Calculated properties

Formula & Space group & System & Theory & Remark & Result \\
\hline
HfB$_2$ (hafnium diboride) & P6/mmm, no. 191 & interstitial chromium (Cr$_{i}$) diffusion & PBEsol on r2SCAN geometries & not checked against measurements; may not be converged with the cell's size & dissolution energy of Cr at the rate-limiting saddle point (reference: bulk chromium) 11.45 eV \\
H$_2$O$_2$-induced oxidation in water of the Ge–Si linkage in a GeH(OH)$_2$–SiH$_3$ cluster representing SiGe & - & 3 further explicit waters, etchant at 1 mol/L, a second alternative to the lowest path found, multistep oxidation & PBE0-D3(BJ)/SMD//B3LYP-D4 & this method missed its lab check; rough, as a constrained structure stands in for a saddle; ωB97M-V's barriers for Ge and SiGe are far above those from measured etch rates & overall free-energy barrier ΔG‡ (25 °C, largest climb from the reactants or any earlier minimum) 85.0 kJ mol⁻¹ \\
zinc-blende ZnSe & F-43m & B on Se's site & HSE06 & the host's gap may be too narrow & transition level ε(3+/0) measured from the VBM 0.78 eV; transition level ε(3+/0) measured down from the CBM 1.64 eV \\
amorphous In-Ga-Zn-O (In:Ga:Zn = 2:3:1) & - & In atom (bonded to 5 O; 2.85 Å from the defect) at an O vacancy holding one H (charge -1; as H on metal; the missing O was bonded to 2 In, 1 Ga and 1 Zn; nearest metals In at 1.7 Å, Zn at 2.2 Å, Ga at 2.3 Å, In at 3.1 Å and Ga at 3.4 Å) & r2SCAN & not checked against measurements; a learned potential made the glass; it may ionize in a larger cell; metals trap two of the electrons, and in HSE06 such forms are almost never as stable as charge +1; without the cell's charged background, about 0.2 eV higher per unit of positive charge; with the core hole its sign may differ & In 1s BE shift (initial state only) vs. mean In BE of the defect-free film 0.13 eV; defect-induced initial-state shift in the In 1s binding energy of the same atom -0.10 eV \\
single Mn adatom on 1.5%-biaxially-tensile-strained graphene & - & - & transition-state theory on PBEsol with r2SCAN+rVV10's prefactor & the same calculation in r2SCAN+rVV10 missed its lab check on barriers; a closer site of lower spin may have been missed; only a scale, as the barrier is under 3 kT & per-path rate constant for hopping in the lowest-barrier direction at 250 °C 2.4e+11 s⁻¹; per-path rate constant for hopping in the lowest-barrier direction at 400 °C 4.4e+11 s⁻¹ \\
H_i close to the Ge(001)–GeO$_2$ boundary & - & 0.3 Å from interface 2 in a-GeO$_2$, bonded to 1 O for q = +1 and to 1 O for q = -1 & TASK & one site in one model; a metastable level in HSE06; includes a wider rearrangement of the stack; the H stays a proton, with its electrons on the stack's own atoms; the same calculation in HSE06 missed its lab check & Fermi energy relative to the Ge VBM at which charge states 0 and -1 are equally stable 0.45 eV \\
TiB$_2$ (titanium diboride) & P6/mmm, no. 191 & interstitial chlorine (Cl$_{i}$) diffusion, (001) in-plane diffusion, highest-lying saddle configuration, chlorine neighboured by 4 B and 2 Ti & r2SCAN & rough, from a coarse k-mesh & Ω$_{rel}$ 21.2 Å3 \\
fluorinated wurtzite ZnO(10-10), with 11.9 F per nm² & - & N atom (bonded to 2 C and Si, and to Zn of the surface) of intact adsorbed SiMe3(NMe2), coverage 0.75 per nm² & HSE06 ΔSCF on r2SCAN+rVV10 geometries & its lab check passed, but had no case like this; the surface is metastable, as it has a lower form; a bond of the surface opens & N 1s core-level binding energy (CLBE, from the surface's pre-adsorption vacuum level, aligned to one measured peak) 406.24 eV \\
hydroxylated monoclinic ZrO$_2$(-111), with 4.5 bridging OH per nm² & - & reaction O-AlMe(OiPr)* + H2O → O-Al(OH)(OiPr)* + CH4 (co-reactant's ligand exchange; following O-H* + AlMe2(OiPr) → O-AlMe(OiPr)* + CH4; the grafted Al is bonded to two O of the surface), cell area 1.33 nm² & HSE06-D3(BJ)//r2SCAN+rVV10 & - & energy of the slab's lowest unoccupied state relative to the vacuum level after reaction and removal of any gas-phase product -1.35 eV \\
adsorbate-free Ge(001)-(2×1) strained biaxially by −3.0% in the surface plane & - & reaction Si2H6(g) → SiH3* + SiH3* (dissociative adsorption; the two halves go to the two atoms of one dimer) at whichever two nearby dimer atoms give the lowest path (bare Ge and bare Ge), 2.41 nm² supercell & rev-vdW-DF2//r2SCAN+rVV10 & not checked against measurements & adsorption energy before reaction (negative if bound) -0.45 eV; reaction energy from separated reactants to product -1.57 eV \\
Si0.5Ge0.5(100)-(2×1), with one H on each dimer atom & - & etch step (*Ge)(*Si)(*SiH)Ge(OH) + H2O(g) + H2O(g) → (*Si)(*SiH)Ge(OH)2 + *GeH + H2O(g) (H2O breaking the Ge-Ge back bond, with a second H2O as the proton's relay), at the Ge that starts bonded to O at 1.81, Si at 2.40, Si at 2.47 and Ge at 2.45 Å, whose 2.45 Å bond breaks, 1.22 nm² cell & HSE06-D3(BJ)//r2SCAN+rVV10 & not checked against measurements; one random arrangement of the alloy & energy of co-adsorption of both molecules prior to reaction (exothermic negative) -0.91 eV; reaction energy from separated reactants to separated products 0.68 eV; E(adsorbed products) − E(separated reactants) 0.23 eV; E$_{des}$ of the gaseous product 0.45 eV \\
zircon-type hafnium silicate & - & Co$_{Hf}$, total spin moment of 5 μB in the 0 charge state and 4 μB in the -1 charge state & HISS & this method missed its lab check & transition level ε(0/-) measured from the VBM 1.40 eV; transition level ε(0/-) measured down from the CBM 6.81 eV \\
amorphous Ga-Zn mixed oxide with a molar Ga-to-Zn ratio of 1:2 & - & Ga atom (bonded to 4 O; 3.60 Å from the defect) (the lower in coupling of 2 such) at an O vacancy holding one H (charge +1; as H on metal; the missing O was bonded to 1 Ga and 3 Zn; nearest metals Ga at 1.8 Å, Zn at 2.3 Å, Zn at 2.4 Å, Zn at 2.5 Å and Zn at 3.6 Å) & HSE06 on r2SCAN geometries & such values missed their lab check; a learned potential made the glass; the sign means little, as η is near 1 & ⁷¹Ga C_Q -10.1 MHz \\
zinc substituting for hafnium near the interface of amorphous HfO$_2$ on amorphous In$_3$GaZn$_2$O$_8$ & - & 2.0 Å from interface 1 in a-HfO$_2$, coordinated by 8 O & HSE06 & one site in one model; a metastable level; includes a wider rearrangement of the stack; involves a charge at which the stack's own anions bond to each other; not converged with the cell's size; this method missed its lab check & (0/-1) charge transition level above the VBM of amorphous In$_3$GaZn$_2$O$_8$ 1.77 eV; depth of the (0/-1) defect level below the conduction band edge of amorphous In$_3$GaZn$_2$O$_8$ 0.50 eV; (0/-1) charge transition level above the VBM of amorphous HfO$_2$ 2.20 eV; depth of the (0/-1) defect level below the conduction band edge of amorphous HfO$_2$ 3.35 eV \\
β-Ga2O3 & C2/m & N on O's site next to a vacancy of O, on the O site with 3 Ga neighbours at a mean 1.91 Å and the O site with 4 Ga neighbours at a mean 2.01 Å, net spin 0 μB at charge +1 and 1 μB at charge 0, in a metastable form at charge +1 & DD-r2SCAN & one charge is never the lowest (negative U); one vibration describes it poorly; from an extrapolated curve; such values missed their lab check & electron–phonon coupling strength (Huang–Rhys factor) in charge state 0, from the geometry of charge state +1 95 \\
B1-phase ZnO with Na occupying 8.33% and Al occupying 8.33% of cation sites & - & relaxed lattice parameters and positions (zero stress), one Zn$_{40}$Na$_4$Al$_4$O$_{48}$ SQS, no configurational averaging & HSE06 on r2SCAN+rVV10 geometries & not checked against measurements & VBM relative to wurtzite, aligned at the anions -0.15 eV; conduction band edge position relative to the wurtzite conduction band edge, aligned at the anions 0.38 eV \\
TaN & P-62m & In on N's site & PBEsol on r2SCAN geometries & not checked against measurements; may not be converged with the cell's size & In impurity formation energy, referenced to bulk In and N$_2$ 11.71 eV \\
bare TiSi$_2$ (001) substrate (C54 phase) & - & C atom (in C3H9Si; bonded to 3 H and Si, and to Ti of the surface) of reacted SiMe3F (split into C3H9Si (on Si and Ti) and F (on Ti)), adsorbed at a surface density of 0.64 × 10¹⁴ per cm² & RPBE ΔSCF on r2SCAN+rVV10 geometries & not checked against measurements; the thin slab distorts; the surface is metastable, as it has a lower form; other products may be lower & core-level C 1s binding-energy shift (relative to C bonded to 3 H and Si in gaseous SiMe3F, after adding the adsorbate-free surface's work function) -1.88 eV \\
amorphous In-Ga-Zn-O (In:Ga:Zn = 5:1:6) & - & O atom (neighbours Zn at 2.02 Å (which has 4 O), Ga at 2.07 Å (5 O), Zn at 2.10 Å (4 O), In at 2.21 Å (5 O); 3.83 Å from the defect) at an O vacancy (charge +2; the missing O was bonded to 4 Zn; nearest metals Zn at 2.0 Å, Zn at 2.1 Å, Zn at 2.1 Å, Zn at 2.3 Å and Ga at 3.3 Å) & HSE06 ΔSCF on r2SCAN geometries & not checked against measurements; a learned potential made the glass; without the cell's charged background, about 0.2 eV higher per unit of positive charge & O 1s core-level binding energy shift relative to the O average in the defect-free film 0.17 eV \\
AlSb (aluminum antimonide) & F-43m, no. 216 & under uniaxial tension along [110], all other stress components relaxed & r2SCAN & - & separation of the aluminum–antimony neighbours most extended by the load at 27.5% applied tensile strain 2.959 Å; separation of the aluminum–antimony neighbours most extended by the load at 30% applied tensile strain 2.957 Å \\
gas-phase abstraction from B(CH$_3$)$_3$ by atomic bromine to form B(CH$_2$)(CH$_3$)$_2$ and HBr & - & - & transition-state theory with Eckart tunneling on PBE0-D3(BJ)//ωB97X-D3(BJ) & - & log10 of the bimolecular rate constant in cm³/(molecule·s) at 100 °C (high-pressure limit) -13.9; log10 of the bimolecular rate constant in cm³/(molecule·s) at 200 °C (high-pressure limit) -13.3; log10 of the bimolecular rate constant in cm³/(molecule·s) at 300 °C (high-pressure limit) -12.9; log10 of the bimolecular rate constant in cm³/(molecule·s) at 400 °C (high-pressure limit) -12.6 \\
rhombohedral indium monoselenide & - & Pd$_{i}$ & r2SCAN+rVV10 & - & QTAIM charge of the Pd atom with the defect in the +1 charge state -0.40 e; QTAIM charge of the Pd atom with the defect in the 0 charge state -0.46 e \\
amorphous In-Ga-Zn oxide (In:Ga:Zn = 1:1:2) & - & O atom (bonded to 2 Ga and 1 Zn; 2.85 Å from the defect) at an O vacancy holding one H (charge -1; as H on metal; the missing O was bonded to 2 Ga and 1 Zn; nearest metals Ga at 1.5 Å, Ga at 1.7 Å, Zn at 2.1 Å, Zn at 3.2 Å and Zn at 3.4 Å) & LAK on r2SCAN geometries & such values missed their lab check; a learned potential made the glass; metals trap two of the electrons, and in HSE06 such forms are almost never as stable as charge +1 & C_Q(¹⁷O) 5.21 MHz \\
the reaction Ru(C6H6)(chd)* → Ru(cyclo[CCHCHCHCHCH])(chd)* + H* on Ru(10-15) precovered with 11.8 H per nm² & - & 1.69 nm² cell, chd: 1,3-cyclohexadiene & rev-vdW-DF2 & this method missed its lab check on clean surfaces' barriers; an adsorbate's ring lies on the surface, and has nearly left its metal & activation energy from the adsorbed reactant 0.82 eV \\